Simulation summary

| crystal | space group | case | method | remark | result |
|---|---|---|---|---|---|
| w-AlN | - | Al-site Gd (Gd$_{Al}$) | DD-RSH-CAM | - | d$_{min}$(Gd–N), q = +1 2.17 Å; off-center distance of the Gd dopant, charge state +1 0.15 Å; d$_{min}$(Gd–N), q = 0 2.19 Å; off-center distance of the Gd dopant, charge state 0 0.05 Å |
| beta-Si$_{3}$N$_{4}$ | - | Si-site Gd (Gd$_{Si}$) | r²SCAN | - | d$_{min}$(Gd–N), q = 0 2.21 Å; off-center distance of the Gd dopant, charge state 0 2.15 Å; d$_{min}$(Gd–N), q = -1 2.13 Å; off-center distance of the Gd dopant, charge state -1 0.18 Å |
| InAl$_{7}$N$_{8}$ | Cm, #8 | Al-site Gd (Gd$_{Al}$), an ordered alloy, on the 2a site with 4 N neighbours at a mean 1.91 Å | HSE | this charge state isn't settled | d$_{min}$(Gd–N), q = 0 2.19 Å; off-center distance of the Gd dopant, charge state 0 0.04 Å |